First-principles data

According to hybrid DFT (HSE06), a neutral Si-on-Sn antisite defect (Si_Sn) (next to 1 Ge, 2 Si and 1 Sn) in Si4GeSn3 (Pmm2) (32-atom cell, from the pure elements) (remark: doubtful: it includes the strain energy of another functional's geometry) has an E_f of -0.10 eV.
According to HSE12s, Ti3Te2 (I4/mmm) has an electronic density of states near the Fermi level (within about 0.4 eV) of 0.581 states/eV per atom.
At the N12 level, the (10-11) surface of RaCa2Sb2 (P-3m1) (11.9 Å film) shows an electron affinity χ of 1.95 eV.
According to DFT (LDA), the (110) Heusler MgNi2In surface (8.6 Å film) has a WF of 4.22 eV.